DFT results

amorphous InGaZnO4 (cooled at 270 K/ps), Ga atom (bonded to 4 O; 3.78 Å from the defect) at an O vacancy (charge 0; the missing O was bonded to 1 In, 1 Ga and 2 Zn; nearest metals Ga at 1.5 Å, In at 1.9 Å, Zn at 2.2 Å, Zn at 2.5 Å and In at 3.5 Å) / r2SCAN (remark: not checked against measurements; a learned potential made the glass; with the core hole its sign may differ) / initial-state Ga 1s binding-energy shift (relative to its element's mean in the defect-free film): 0.04 eV / initial-state Ga 1s binding-energy shift (relative to the same atom without the defect): 0.01 eV
a-Ga2O3, Ga atom (bonded to 5 O; 3.08 Å from the defect) at interstitial H (charge -1; as H on metal; nearest metals Ga at 1.5 Å, Ga at 3.0 Å, Ga at 3.1 Å, Ga at 3.1 Å and Ga at 3.2 Å) / r2SCAN (remark: not checked against measurements; a learned potential made the glass; usually not the lowest form at this charge; without the cell's charged background, about 0.2 eV higher per unit of positive charge; with the core hole its sign may differ) / initial-state Ga 1s binding-energy shift (relative to its element's mean in the defect-free film): -0.19 eV / initial-state Ga 1s binding-energy shift (relative to the same atom without the defect): -0.16 eV